Compound	Space group	System	Theory	Remark	Result	experiment
BP	No. 194	+1.5% biaxial strain in the (0001) plane, other dimensions held	HSE	-	theoretical energy band gap 1.24 eV	unstrained BP (zinc blende, F-43m): band gap = 2.0 eV
Ir4V2Ti2ScY	No. 21	-	r²SCAN	-	V/N 18.1 Å3/atom	-
beryllium mercury telluride (BeHg4Te5)	No. 82	+0.8% biaxial strain in the (001) plane	HSE	-	theoretical energy band gap 0.59 eV	-
C4H9N5	No. 15	-	HSE06+D3	-	theoretical energy band gap 6.98 eV	-
Co-Pt-Cu compound Co3Pt3Cu	No. 8	+4.5% shear strain between [001] and [010]	HSE	doubtful: the run may have ended in a false, metastable or unconverged electronic or spin state	magnetic moment 1.03 μB/atom	-
Ca-Co-Ir-Pb compound Ca4Co3Ir3Pb2	No. 166	+3% biaxial strain in the (0001) plane	r²SCAN	-	magnetic moment 0.40 μB/atom	-
Hf6NiAs2	P-62m	on the lattice of Ti6NiAs2	HSE	-	DOS near EF (about ±0.2 eV) 0.432 states/eV per atom	-
Mo-Ga compound MoGa12	No. 204	-	GGA-PBEsol	-	V/N 16.6 Å3/atom	-